DFT results

crystal & case & method & remark & segregation energy from the sixth atomic layer to the second atomic layer (negative if favourable) [eV] & segregation energy from the sixth atomic layer to the fourth atomic layer (negative if favourable) [eV] \\
\hline
Ge(110) surface covered with adsorbed chlorine & neutral S atom on Ge's site, 1.36 nm² cell & HSE06-D3(BJ)//r2SCAN+rVV10 & r2SCAN+rVV10 missed its lab check; includes a rearrangement of the surface; includes the strain of a crowded layer & -1.12 & -0.32 \\